Simulation summary

Compound	Case	Functional	Remark	Result
amorphous In-Zn-O (In:Zn = 1:1) containing one interstitial O2 molecule	at a site beside a void where it rests at charge 0 as a triplet O2 molecule, with O bonded to In at 2.60 Å, and O bonded to Zn at 2.29 Å, Zn at 2.40 Å, Fermi level at the conduction band minimum, against O2 gas	HISS	a learned potential made the glass; not checked against measurements, and a related check on crystals missed; without dispersion; one site in one model; includes a lasting rearrangement of the glass	defect formation energy E^f[X^q] for q = -1 0.44 eV
bare NiAl(110)	surface Ni atom (bonded to 6 Al and 4 Ni, and to S of the adsorbate; 0.1 Å above the adsorbate-free surface's top heavy atom) beside intact adsorbed MeSH, coverage 1.08 per nm²	r2SCAN ΔSCF on r2SCAN+rVV10 geometries	its lab check passed, but had no case like this	Fermi-referenced Ni 2p3/2 XPS binding energy calibrated to a single measured peak 852.81 eV; binding energy offset of the nickel 2p3/2 photoemission peak from the substrate's own peak -0.06 eV; Ni 2p3/2 XPS shift due to initial-state effects, measured from the substrate's own peak 0.07 eV; core-hole screening contribution to the Ni 2p3/2 BE shift relative to the substrate signal -0.13 eV
Si(100)-2×1:H, with a single H on every dimer atom	reaction Si-H* + HfI4 → Si-HfI3* + HI, 1.18 nm² cell	r2SCAN+rVV10	not checked against measurements	ΔE_rxn (separated reactants → adsorbed products) 0.94 eV; reaction energy from the separated reactants to the separated products 1.28 eV; energy of desorption of the volatile product 0.34 eV
TiN(111), with a full layer of O in the places of the next N, and H on one O in three	ethanol adsorbed, 0.93 nm² cell	RPBE//r2SCAN+rVV10	not checked against measurements	molecular ΔE_ads (negative for binding) -0.16 eV
free-standing (001)-cut slab of Pbca TiO2 (brookite) containing 5 layers of metal atoms	indexed on a 9.2 × 5.4 × 5.1 Å cell, bare	r2SCAN+rVV10	not checked against measurements	effective coordination number (ECoN) of cation layer 1, counted from the surface (average of the two surfaces) 4.2; effective coordination number (ECoN) of cation layer 2, counted from the surface (average of the two surfaces) 5.1; effective coordination number (ECoN) of cation layer 3, counted from the surface (average of the two surfaces) 5.7
Si_3≡Si• defect near the interface of the HfO2/SiO2/Si(001) stack	0.6 Å into the Si from interface 1, the upper (001) face of Si against SiO2	HSE06	one site in one model	total spin magnetisation in charge state -1 0.00 μ_B; shortest bond length of the Si atom, to Si, charge state -1 2.392 Å; IAO charge of the Si atom, charge state -1 -0.32 e
Si-H-terminated α-cristobalite SiO2(101) (4.9 groups/nm²)	reaction BuSH → SBu* + H* (by S-H scission, opening one of the surface's Si-O bonds; BuSH = butanethiol), 1.63 nm² cell	r2SCAN+rVV10	-	H–O separation at the saddle point for the bond that forms 1.06 Å; S–Si separation at the saddle point for the bond that forms 2.36 Å; S–H separation at the saddle point for the bond that breaks 1.84 Å; O–Si separation at the saddle point for the bond that breaks 1.87 Å; lower bound for the imaginary normal-mode frequency of the first-order saddle point 122 cm^-1
a-InGaZnO (In:Ga:Zn = 2:1:2)	O atom (of a hydroxyl; neighbours Zn at 2.08 Å (which has 5 O), In at 2.29 Å (4 O); H at 0.967 Å; 0.97 Å from the defect) at interstitial H (charge -1; as a hydroxyl; nearest metals Zn at 2.5 Å, In at 2.7 Å, Ga at 2.7 Å, Ga at 2.9 Å and Ga at 3.0 Å)	r²SCAN	not checked against measurements; a learned potential made the glass; it may ionize in a larger cell; metals trap two of the electrons, and in HSE06 such forms are almost never as stable as charge +1; includes a lasting rearrangement of the glass; without the cell's charged background, about 0.2 eV higher per unit of positive charge; with the core hole its sign may differ	O 1s binding energy shift without final-state effects, relative to the O average in the defect-free film 0.06 eV; O 1s BE shift (initial state only, same atom, defective minus pristine) 0.39 eV